Relaxed structures from a DFT study of the reaction H* → H(g) (desorption of a radical) at a surface Al atom on otherwise clean AlSb(110)

They can include metastable forms and reference structures, such as a clean host or a free molecule. Learned potentials proposed many of the starting structures, and made any amorphous part.

A slab (Al30H13Sb30, net moment 1 μB), relaxed in r2SCAN+rVV10 with the first 24 atoms held:
73
Lattice="13.0637 0 0 0 12.3166 0 0 0 25" pbc="T T F"
H 2.177 3.626 6
H 6.532 3.626 6
H 10.886 3.626 6
H 2.177 9.784 6
H 6.532 9.784 6
H 10.886 9.784 6
H 0 0.912 6.114
H 4.355 0.912 6.114
H 8.709 0.912 6.114
H 0 7.071 6.114
H 4.355 7.071 6.114
H 8.709 7.071 6.114
Al 0 0 7.404
Al 4.355 0 7.404
Al 8.709 0 7.404
Sb 2.177 4.619 7.404
Sb 6.532 4.619 7.404
Sb 10.886 4.619 7.404
Al 0 6.158 7.404
Al 4.355 6.158 7.404
Al 8.709 6.158 7.404
Sb 2.177 10.777 7.404
Sb 6.532 10.777 7.404
Sb 10.886 10.777 7.404
Al 2.18 3.005 9.55
Al 6.533 2.991 9.528
Al 2.177 9.159 9.548
Al 10.89 9.163 9.548
Sb 0.004 1.468 9.602
Sb 4.353 1.46 9.609
Sb 8.712 1.459 9.609
Al 10.887 3.002 9.551
Sb -0.001 7.621 9.609
Sb 4.352 7.616 9.614
Sb 8.708 7.63 9.601
Al 6.524 9.162 9.553
Sb 6.53 4.536 11.709
Al 8.716 6.074 11.744
Sb 10.897 10.693 11.75
Sb 2.174 4.519 11.758
Sb 10.89 4.523 11.762
Al 0.005 6.077 11.765
Al 4.342 6.07 11.773
Sb 2.171 10.673 11.758
Sb 6.526 10.673 11.77
Al 0.006 12.246 11.757
Al 4.346 12.225 11.759
Al 8.705 12.225 11.76
Sb 0.009 1.502 13.923
Sb 4.317 1.481 13.929
Sb 8.709 1.485 13.931
Al 6.508 2.99 13.905
Sb 0.014 7.633 13.942
Sb 8.725 7.693 13.879
Al 10.885 3.04 14.013
Al 2.169 3.089 14.041
Sb 4.359 7.578 13.95
Al 2.208 9.18 14.009
Al 6.49 9.182 14.026
Al 10.921 9.215 14
Al 0.024 5.6 15.632
Al 8.864 5.69 15.565
Al 4.349 11.749 15.587
Al 8.699 11.747 15.579
Al 0.007 11.769 15.574
Sb 6.455 4.709 15.936
Al 4.123 6.126 16.206
Sb 2.165 4.322 16.396
Sb 10.91 4.305 16.394
Sb 2.172 10.478 16.361
Sb 6.527 10.479 16.375
Sb 10.891 10.496 16.355
H 4.28 7.063 17.477
